DFT results

Within LAK on r2SCAN geometries, an O atom (bonded to 3 Ga; 3.72 Å from the defect) at an O vacancy holding two H (charge +2; as one H on metal and a hydroxyl; the missing O was bonded to 2 Ga and 1 Zn; nearest metals Ga at 1.7 Å, Zn at 1.9 Å, Ga at 2.5 Å, Ga at 3.1 Å and In at 3.5 Å) in amorphous oxide with a metal composition of In:Ga:Zn = 1:3:2 (remark: such values missed their lab check; a learned potential made the glass) is found to have a quadrupole coupling C_Q of ¹⁷O of 6.12 MHz.
A Ga atom (bonded to 4 O at 1.81 to 1.88 Å) in a-InGaZnO4 (defect-free, quenched sample 7) was studied in r2SCAN with semicore states (remark: such values missed their lab check; a learned potential made the glass), where its quadrupole coupling C_Q of ⁷¹Ga equals 9.9 MHz.
Within r2SCAN + T-matrix and Boltzmann transport, O_C in cubic C [Fd-3m] (charge -1, 1 unpaired electron, no free-carrier scattering, 1e20 defects/cm³) (remark: this method missed its lab check on dopants that give free carriers; leaves out scattering by the defect's spin or reorientation; rough, as its spin state depends on the k-points) is found to have a lattice thermal conductivity at 200 K of 1420 W/(m K), a lattice thermal conductivity at 400 K of 536 W/(m K) and a lattice thermal conductivity at 600 K of 436 W/(m K).
Within r²SCAN, cubic BAs [F-43m] (in tension along [111], other stresses relaxed) is found to have a strain energy (at 15% tensile strain) of 234.0 meV/atom, a strain energy (at 16.2% tensile strain) of 263.5 meV/atom and a strain energy (at 17.5% tensile strain) of 291.9 meV/atom.
substitutional Mn on Al sites at the Σ3 (111)[1-10] STGB in CsCl-structured NiAl (1.76 solute atoms per nm²) was studied in LDA + Landauer transport (remark: the same calculation in r2SCAN missed its lab check on pure metals' clean boundaries; what a magnetic solute adds depends strongly on the functional; may not be converged), where its specific resistance of one spin channel alone (spin up) equals 1.42 fΩ m² and its specific resistance of one spin channel alone (spin down) equals 1.96 fΩ m².
Within r2SCAN+rVV10, an unsupported (101) nanosheet comprising 8 cationic layers of orthorhombic Pca21-HfO2 (polar axis c, with 1 × (NH2⁻ added on the positive face and H⁺ added on the negative face) per 36 Å² cell) (remark: not checked against measurements) is found to have a mean bond length of O bound to 2 cations (at the polarization's negative face) of 1.97 Å, a mean Bader charge of O bound to 2 cations (at the polarization's negative face) of -1.25 e, a mean bond length of O bound to 3 cations (at the polarization's negative face) of 2.13 Å, a mean Bader charge of O bound to 3 cations (at the polarization's negative face) of -1.32 e, a mean bond length of OH bound to 2 cations (at the polarization's negative face) of 2.22 Å and a mean Bader charge of OH bound to 2 cations (at the polarization's negative face) of -0.70 e.
The reaction SiHCl3(g) → SiCl3* + H* (dissociative adsorption) at two neighbouring rebonded atoms at a step's foot (bare Si and bare Si) on clean Si(001)-2x1, rebonded SB-stepped (4.73 nm² cell) was studied in r2SCAN+rVV10 (remark: this method missed its lab check on barriers; a structure isn't fully relaxed; the steps were kept buckled, though a level form with spins is lower in some methods), where its activation barrier (from the adsorbed state) equals 0.09 eV, its transition-state energy (relative to the separated reactants) equals -0.38 eV, its reverse barrier equals 2.31 eV and its overall barrier (largest rise from any state to a later one) equals 0.09 eV.
The reaction Zr* + F* + Ga(NMe2)3(g) → Zr(NMe2)* + GaF(NMe2)2(g) at a top Zr atom (originally bonded to 6 F) on β-ZrF4 (-111) surface (1.80 nm² cell) was studied in r2SCAN+rVV10 (remark: not checked against measurements), where its reaction energy of the ligand's uptake equals 0.05 eV.
Within rev-vdW-DF2, CH2CNCH2/RuAl(100) (Al-terminated) is found to have a net Bader charge on the adsorbate of -2.31 e, a work function change on adsorption (one adsorbate per 1.07 nm²) of 0.44 eV and a highest harmonic wavenumber of the adsorbate of 3039 cm-1.
dissociative ionization of gaseous TeCl2 into TeCl + Cl⁺ + 2 e⁻ by electron impact was studied in ωB97M-V//ωB97X-D3(BJ) (remark: not checked against measurements), where its thermochemical threshold energy at 0 K equals 15.49 eV.
Within r²SCAN, the Σ3 (11-1)/(-1-15)[1-10] asymmetric tilt grain boundary in rock-salt ZrN (remark: a lower structure may exist) is found to have a shortest N-N distance of 3.09 Å, a shortest N-Zr distance of 2.14 Å and a shortest Zr-Zr distance of 3.10 Å.
Within CCSD(T) with measured sublimation enthalpies and rev-vdW-DF2's formation energy of the solid, the reaction Ru(EtCp)2(g) + SiH3CH3(g) → RuSi(s) + 2 cyclo[C(CHCH3)CHCHCHCH](g) + 1/7 cyclo[C(CCH2)CHCHCHCH](g) + 25/7 H2(g) is found to have a reaction enthalpy at 298 K of 2.42 eV.